Simulation summary

We ran r2SCAN on an In atom (bonded to 6 O at 2.15 to 2.25 Å) in In-Ga-Zn oxide (amorphous, 4:2:3 metal atomic ratio) (defect-free, quenched sample 3) (remark: such values missed their lab check, which had only other elements; a learned potential made the glass; the sign means little, as η is near 1) and found that its ¹¹⁵In NQCC (C_Q) is -85 MHz and its EFG asymmetry parameter η is 0.98.

We ran transition-state theory on HSE06-D3(BJ)//r2SCAN+rVV10 on the reaction Hf(MeCp)2Me2 → Hf(MeCp)2Me* + Me* (Hf(MeCp)2Me2 = dimethylbis(methylcyclopentadienyl)hafnium) on a-TiO₂ (4.1 OH/nm²) (1.46 nm² cell, gas at 10 Pa) (remark: r2SCAN+rVV10 missed its lab check on sticking probabilities; a lower path may exist; one patch of a glass that a learned potential made; the saddle may be that of another motion; with estimated vibrations) and found that its base-10 logarithm of the unimolecular rate constant from the adsorbed state in s⁻¹ at 250 °C is 4.1.